r2SCAN+rVV10 predicts that the band of the bend of OH bonded to Si (mixed with the rock of CH3 bonded to N; antisymmetric N-C stretch of CH3 bonded to N; the higher in wavenumber of 2 such; one mode per cell) at the reacting site before the step O-Hf(C5H5)(NMe2)2* → O-HfH(C5H5)(NMe2)* + MeN=CH2 (earlier: HfCp(NMe2)3 binds at O-H and loses NMe2 as HNMe2) on (101)-oriented alpha-cristobalite SiO2 with 4.9 Q3 Si-OH surface sites per nm² (cell area 1.6 nm²) has a relative contribution of the named vibration to the band of 49 %.